Calculated properties

DFT-LDA gives wurtzite BeO (P63mc) (+2% uniaxial strain along [1-100]) an average ε_∞ of 3.119 and a long-wavelength index of refraction (isotropic average) of 1.766. Measurements on unstrained BeO (P63mc) find an electronic permittivity of 2.95 (square of refractive index). Measurements on unstrained BeO (hexagonal, P63mc) find a refractive index of 1.72 (at 589 nm).
GGA-PBEsol predicts that PbCdSe2 (P-4m2) (remark: doubtful) has an average ε_∞ of 8.316 and a long-wavelength index of refraction (isotropic average) of 2.884.
DFT-LDA gives Fr2K2OI2 (I4/mmm, No. 139) (remark: doubtful) an average ε_∞ of 3.350 and a long-wavelength index of refraction (isotropic average) of 1.830.
GGA-PBEsol gives Zn3SSeTe (Cm, No. 8) ([001]–[010] shear strain: +2.25%) (remark: doubtful) an average ε_∞ of 7.651 and a long-wavelength index of refraction (isotropic average) of 2.766.
GGA-PBEsol predicts that Ca3SnPb2Te6 (C2/m, No. 12) (remark: doubtful) has an average ε_∞ of 19.01 and a long-wavelength index of refraction (isotropic average) of 4.360.
AK13 gives wolframite-type ScNbO4 (P2/c) (-1% uniaxial strain along [001]) an average ε_∞ of 5.013 and a long-wavelength index of refraction (isotropic average) of 2.239.
r²SCAN gives In2Ga2AlAs5 (Imm2, No. 44) (remark: doubtful) an average ε_∞ of 11.22 and a long-wavelength index of refraction (isotropic average) of 3.349.
GGA-PBEsol gives CaAlSnH (P3m1, No. 156) (remark: doubtful) an average ε_∞ of 16.59 and a long-wavelength index of refraction (isotropic average) of 4.073.